DFT results

Task: estimate the DFT-HSE06 result for rhombohedral Ba5 Bi2 Cl2 O9 [R-3m].
Answer: theoretical minimum direct band gap 1.90 eV

Task: estimate the DFT-r2SCAN result for rhombohedral Ag1 Ba2 O6 Re1 [R-3].
Answer: r2SCAN electronic dielectric constant 5.28

Q: What does r2SCAN+rVV10 give for Al3SbSe4 [Pnma]?
A: The calculated density is 4.17 g cm⁻³, the ΔE vs. competing phases is 27 meV per atom and the cohesive energy per atom is 3.93 eV atom⁻¹.

Q: What does DFT-r2SCAN give for hexagonal Mg1 Na1 P1 [P6_3/mmc]?
A: The net magnetic moment μ is 0.0 μB/atom.

Task: estimate the HSEsol result for tetragonal Ag1 In1 Te4 Zn2 [I-42m].
Answer: atomic volume 30 Å³/atom

Task: estimate the r2SCAN+U result for rhombohedral Cr1 F6 K1 Pd1 [R3].
Answer: calculated density 3.86 g cm⁻³ and ΔE vs. competing phases 32 meV per atom

Q: What does r2SCAN+rVV10 give for tetragonal Cr2 Ni1 S4 [I4_1/amd]?
A: The atomic volume is 17 Å³/atom.

Q: What does DFT-HSE06 give for hexagonal Br1 Ir1 Te1 [P6_3mc]?
A: The theoretical minimum direct band gap is 2.34 eV.

Task: estimate the DFT-PBE result for LaPt2Si [Cmcm] (compare: mixture).
Answer: PBE-optimized volume 20.25 Å³/atom and ΔE_f (PBE) -1.143 eV atom⁻¹

Task: estimate the r2SCAN+U result for CaNi(CO3)2 [R-3].
Answer: net magnetic moment μ 0.2 μB/atom

Q: What does DFT-r2SCAN give for rhombohedral Co4 Th1 Zr1 [R3m]?
A: The calculated density is 10.23 g cm⁻³ and the cohesive energy per atom is 5.14 eV atom⁻¹.

Q: What does DFT-HSE06 give for Cu2BeS2 [I-42d]?
A: The theoretical band gap is 1.0 eV.

Q: What does DFT-PBE give for RbNaTeO3 [P63]?
A: The E_form is -1.4 eV atom⁻¹.

Task: estimate the DFT-r2SCAN result for monoclinic Cs1 Mo1 P2 Te7 [C2].
Answer: atomic volume 39 Å³/atom

Task: estimate the r2SCAN+D4 result for triclinic C1 F6 O1 S2 [P1].
Answer: theoretical minimum direct band gap 2.76 eV

Task: estimate the PBEsol+DMFT at 600 K with a fixed double counting, paramagnetic result for tetragonal Co1 Cr4 Ga1 Ge2 [I4/mcm] (double counting: fixed, kelvin: 600).
Answer: gap in the paramagnetic DMFT spectral function 0.0 eV, largest long-lived local moment along one axis in paramagnetic DMFT 2.5 μB and highest DMFT-calculated instantaneous local moment along the quantization axis 3.10 μB